Rb2Mg2O3 (P21/c) was studied in r²SCAN, where its magnitude of CQ(Mg) equals 6.97 MHz and its frequency of the uppermost Mg NQR line equals 2.01 MHz.
Within r²SCAN+U, Ca2MnVO7 (Cm) is found to have a magnitude of CQ(Mn) of 13.6 MHz, a frequency of the uppermost Mn NQR line of 3.65 MHz, a Vzz at the V nucleus of 3.73 ×10²¹ V/m², a vanadium electric field gradient (EFG) asymmetry parameter of 0.39, a magnitude of CQ(V) of 4.69 MHz and a frequency of the uppermost V NQR line of 0.988 MHz.
Hf2Ni2Ir4B (I4/mmm) was studied in r²SCAN, where its magnitude of CQ(Ni) equals 7.59 MHz, its frequency of the uppermost Ni NQR line equals 3.80 MHz, its Vzz at the B nucleus equals 0.69 ×10²¹ V/m², its boron electric field gradient (EFG) asymmetry parameter equals 0.00, its magnitude of CQ(B) equals 0.672 MHz and its frequency of the uppermost B NQR line equals 0.336 MHz.
Within r²SCAN, Pt8Cu2Ga (C2/m) is found to have a magnitude of CQ(Ga) of 9.69 MHz and a frequency of the uppermost Ga NQR line of 4.90 MHz.
Within r²SCAN, Sr2Ni2Cu (Immm) is found to have a magnitude of CQ(Ni) of 14.1 MHz, a frequency of the uppermost Ni NQR line of 7.07 MHz, a Vzz at the Cu nucleus of -4.38 ×10²¹ V/m², a copper electric field gradient (EFG) asymmetry parameter of 0.82, a magnitude of CQ(Cu) of 23.3 MHz and a frequency of the uppermost Cu NQR line of 12.9 MHz.
Within r²SCAN, KGe2N3 (Cmc21) is found to have a magnitude of CQ(Ge) of 36.5 MHz and a frequency of the uppermost Ge NQR line of 6.05 MHz.
Within r²SCAN, BaTiS3 (Pnma) is found to have a magnitude of CQ(Ti) of 1.66 MHz and a frequency of the uppermost Ti NQR line of 0.340 MHz.
Within r²SCAN+rVV10, KInSnCl6 (P312) is found to have a magnitude of CQ(Cl) of 19.3 MHz and a frequency of the uppermost Cl NQR line of 10.7 MHz.
CsTaSiS5 (P-1) was studied in r²SCAN+rVV10, where its magnitude of CQ(Ta) equals 813 MHz, its frequency of the uppermost Ta NQR line equals 173 MHz, its Vzz at the Si nucleus equals 2.19 ×10²¹ V/m² and its silicon electric field gradient (EFG) asymmetry parameter equals 0.70.
Sc2MgZr (P4mm) was studied in r²SCAN, where its magnitude of CQ(Zr) equals 11.5 MHz and its frequency of the uppermost Zr NQR line equals 3.45 MHz.
Pb4O2SBr2 (C2/m) was studied in r²SCAN+rVV10, where its magnitude of CQ(S) equals 10.3 MHz, its frequency of the uppermost S NQR line equals 5.18 MHz, its Vzz at the Br nucleus equals 3.42 ×10²¹ V/m², its bromine electric field gradient (EFG) asymmetry parameter equals 0.39, its magnitude of CQ(Br) equals 25.5 MHz and its frequency of the uppermost Br NQR line equals 13.1 MHz.
SrMgAu2Ge (Imm2) was studied in r²SCAN, where its magnitude of CQ(Mg) equals 1.98 MHz, its frequency of the uppermost Mg NQR line equals 0.550 MHz, its Vzz at the Ge nucleus equals -10.6 ×10²¹ V/m², its germanium electric field gradient (EFG) asymmetry parameter equals 0.25, its magnitude of CQ(Ge) equals 50.5 MHz and its frequency of the uppermost Ge NQR line equals 8.37 MHz.
Within r²SCAN, Sc2TiSe4 (C2/m) is found to have a magnitude of CQ(Ti) of 26.4 MHz and a frequency of the uppermost Ti NQR line of 5.63 MHz.
Within r²SCAN, BaPt2GaSi (P4/nmm) is found to have a magnitude of CQ(Ga) of 6.11 MHz, a frequency of the uppermost Ga NQR line of 3.06 MHz, a Vzz at the Si nucleus of -0.70 ×10²¹ V/m² and a silicon electric field gradient (EFG) asymmetry parameter of 0.00.
Mg4Ir7Sb6 (Im-3m) was studied in r²SCAN, where its magnitude of CQ(Sb) equals 34.3 MHz and its frequency of the uppermost Sb NQR line equals 10.3 MHz.
ScIn2F5 (C2/c) was studied in r²SCAN, where its magnitude of CQ(In) equals 136 MHz and its frequency of the uppermost In NQR line equals 21.2 MHz.
Within r²SCAN+U, RbBe2CrF8 (R-3) is found to have a magnitude of CQ(Be) of 0.534 MHz, a frequency of the uppermost Be NQR line of 0.267 MHz, a Vzz at the Cr nucleus of -0.48 ×10²¹ V/m², a chromium electric field gradient (EFG) asymmetry parameter of 0.00, a magnitude of CQ(Cr) of 1.73 MHz and a frequency of the uppermost Cr NQR line of 0.864 MHz.
LaGaGe (Cc) was studied in r²SCAN, where its magnitude of CQ(Ga) equals 17.4 MHz, its frequency of the uppermost Ga NQR line equals 9.06 MHz, its Vzz at the Ge nucleus equals -7.83 ×10²¹ V/m², its germanium electric field gradient (EFG) asymmetry parameter equals 0.57, its magnitude of CQ(Ge) equals 37.1 MHz and its frequency of the uppermost Ge NQR line equals 6.02 MHz.
Within r²SCAN, Ca2NiPd3Sn4 (P-4m2) is found to have a magnitude of CQ(Ni) of 0.857 MHz and a frequency of the uppermost Ni NQR line of 0.429 MHz.
GeSbCl (P2/m) was studied in r²SCAN+rVV10, where its magnitude of CQ(Sb) equals 234 MHz, its frequency of the uppermost Sb NQR line equals 70.3 MHz, its Vzz at the Cl nucleus equals 21.3 ×10²¹ V/m², its chlorine electric field gradient (EFG) asymmetry parameter equals 0.05, its magnitude of CQ(Cl) equals 42.1 MHz and its frequency of the uppermost Cl NQR line equals 21.1 MHz.
ScZr2Mn (I4/mmm) was studied in r²SCAN, where its magnitude of CQ(Zr) equals 0.389 MHz, its frequency of the uppermost Zr NQR line equals 0.117 MHz, its Vzz at the Mn nucleus equals -0.59 ×10²¹ V/m², its manganese electric field gradient (EFG) asymmetry parameter equals 0.00, its magnitude of CQ(Mn) equals 4.69 MHz and its frequency of the uppermost Mn NQR line equals 1.41 MHz.
Within r²SCAN, Hf3Ti2Zn (Cmmm) is found to have a magnitude of CQ(Zn) of 6.72 MHz and a frequency of the uppermost Zn NQR line of 1.83 MHz.
CaNi6Al12 (R-3m) was studied in r²SCAN, where its magnitude of CQ(Ni) equals 4.20 MHz and its frequency of the uppermost Ni NQR line equals 2.25 MHz.
Na2Li3CuO4 (C2/m) was studied in r²SCAN, where its magnitude of CQ(Cu) equals 42.0 MHz, its frequency of the uppermost Cu NQR line equals 21.0 MHz, its Vzz at the O nucleus equals 11.6 ×10²¹ V/m², its oxygen electric field gradient (EFG) asymmetry parameter equals 0.39, its magnitude of CQ(O) equals 7.18 MHz and its frequency of the uppermost O NQR line equals 2.09 MHz.
Within r²SCAN, double perovskite NaLaMgWO6 (C2/m) is found to have a magnitude of CQ(La) of 67.9 MHz, a frequency of the uppermost La NQR line of 14.3 MHz, a Vzz at the Mg nucleus of -0.05 ×10²¹ V/m², a magnesium electric field gradient (EFG) asymmetry parameter of 0.79, a magnitude of CQ(Mg) of 0.238 MHz and a frequency of the uppermost Mg NQR line of 0.065 MHz.
Within r²SCAN+rVV10, NaLi2IBr2 (Cmc21) is found to have a magnitude of CQ(Li) of 0.038 MHz, a frequency of the uppermost Li NQR line of 0.020 MHz, a Vzz at the I nucleus of -3.07 ×10²¹ V/m², an iodine electric field gradient (EFG) asymmetry parameter of 0.83, a magnitude of CQ(I) of 51.0 MHz and a frequency of the uppermost I NQR line of 13.9 MHz.
CoSCl (Pmmn) was studied in r²SCAN+rVV10, where its magnitude of CQ(S) equals 6.25 MHz, its frequency of the uppermost S NQR line equals 3.15 MHz, its Vzz at the Cl nucleus equals -15.2 ×10²¹ V/m², its chlorine electric field gradient (EFG) asymmetry parameter equals 0.09, its magnitude of CQ(Cl) equals 30.0 MHz and its frequency of the uppermost Cl NQR line equals 15.0 MHz.
LaNi2GaSb (P4/nmm) was studied in r²SCAN, where its magnitude of CQ(Ga) equals 4.31 MHz, its frequency of the uppermost Ga NQR line equals 2.16 MHz, its Vzz at the Sb nucleus equals 5.14 ×10²¹ V/m², its antimony electric field gradient (EFG) asymmetry parameter equals 0.00, its magnitude of CQ(Sb) equals 67.5 MHz and its frequency of the uppermost Sb NQR line equals 20.3 MHz.
MgCu2P4 (Fddd) was studied in r²SCAN, where its magnitude of CQ(Cu) equals 13.9 MHz, its frequency of the uppermost Cu NQR line equals 6.95 MHz, its Vzz at the P nucleus equals -9.15 ×10²¹ V/m² and its phosphorus electric field gradient (EFG) asymmetry parameter equals 0.91.
Within r²SCAN+rVV10, BiAuS2 (R-3m) is found to have a magnitude of CQ(S) of 6.98 MHz and a frequency of the uppermost S NQR line of 3.49 MHz.
TmCoGe (Pnma) was studied in r²SCAN, where its magnitude of CQ(Ge) equals 19.4 MHz and its frequency of the uppermost Ge NQR line equals 3.12 MHz.
Within r²SCAN+rVV10, La2MgBi (P4/mmm) is found to have a magnitude of CQ(Mg) of 7.71 MHz, a frequency of the uppermost Mg NQR line of 2.31 MHz, a Vzz at the Bi nucleus of 33.1 ×10²¹ V/m², a bismuth electric field gradient (EFG) asymmetry parameter of 0.01, a magnitude of CQ(Bi) of 337 MHz and a frequency of the uppermost Bi NQR line of 56.2 MHz.